Simulation summary

PBEsol+D3(BJ) predicts that a (100)-oriented film of ordered Hg0.5Zn0.5Se (film thickness ca. 11 Å, Miller–Bravais indices {10-10} in the hexagonal parent, S substitution at the outermost Se positions) has an electron affinity of 4.4 eV.

HSE06 hybrid DFT predicts that the (001) surface of orthorhombic NaLiTe (space group Pnma, No. 62) (8.3 Å thick) has an electron affinity of 1.6 eV.

HSE06 hybrid DFT gives the (010) surface of Ga4Se3Te3 (space group Cm) (8.1 Å film) an electron affinity of 3.7 eV.

DFT (PBEsol) gives the (010) surface of BaAgSbSe3 (space group P21/m) (4.2 Å film) an electron affinity of 3.1 eV.